DFT results

According to r²SCAN, MgRh4Zn2Sn (R-3m) has a bulk modulus of 173 GPa.
According to r²SCAN+rVV10, ordered Rb₀.₅K₀.₅ScBr₄ (No. 148) has a nearest neighbours (Sc–Br) of 2.47 Å, a nearest neighbours (K–Br) of 3.28 Å and a nearest neighbours (Rb–Br) of 3.70 Å.
At the r²SCAN+U+rVV10 level, RbCoInCl6 (C2) shows a net moment of 0.33 μB/atom.
At the r²SCAN level, intermetallic UCu₄Au (No. 216) shows a mean Bader basin volume (U) of 19.0 Å³, a mean Bader basin volume (Cu) of 12.6 Å³ and a mean Bader basin volume (Au) of 21.0 Å³.
At the r²SCAN level, intermetallic SrLaZn₂ (No. 123) shows a colour CIELAB (L*) of 84, a colour CIELAB (a*) of -8, a colour CIELAB (b*) of 8 and a colour CIELAB (C*) of 11.
At the r²SCAN level, V4W2Al3C3 (C2/c) shows a resistivity times mean free path along worst axis of 29.9 ×10⁻¹⁶ Ω m².
According to r²SCAN, yttrium gallium germanide (YGa₂Ge) (No. 123) has an interband ε2 (0.5 eV) of 81, an interband ε2 (0.75 eV) of 76, an interband ε2 (1 eV) of 42, an interband ε2 (1.25 eV) of 29, an interband ε2 (1.5 eV) of 25 and an interband ε2 (2 eV) of 24.
According to r²SCAN, AuSbF₆ (No. 2) has a distance to the next valence band of 0.58 eV.
At the r²SCAN+rVV10 level, Ag₂HgGeTe₂S₂ (No. 5) shows a band centre from the valence band top (filled shells, S 3p) of -3.38 eV.
According to r²SCAN+U+rVV10, gallium vanadium chloride (GaV₂Cl₆) (No. 12) has an electron mass within layers of 3.4 m_e, an electron density of states mass of 7.7 m_e, an effective density of conduction states at 300 K of 5.4e+20 per cm³, a distance to the next conduction band of its spin of 1.93 eV, a hole mass of 4.2 m_e and a hole mass within layers of 2.9 m_e.
According to r²SCAN, intermetallic Sc₄Co₂Au (No. 166) has an elastic constant (C11) of 133 GPa, an elastic constant (C12) of 63.9 GPa, an elastic constant (C13) of 56.5 GPa, an elastic constant (C33) of 127 GPa, an elastic constant (C44) of 54.5 GPa and an elastic constant (C14) of 14.9 GPa.
According to r²SCAN, praseodymium copper germanide (PrCu₂Ge₂) (No. 139) has a unscreened plasma energy of free electrons of 5.21 eV, a least unscreened plasma energy over polarisations of 5.14 eV, a lowest plasmon of 15.20 eV, a plasmonic quality −ε1/ε2 at 633 nm of 0.03, a sunlight absorbed by an opaque piece of 45 % and a daylight through a 10 nm film of 29 %.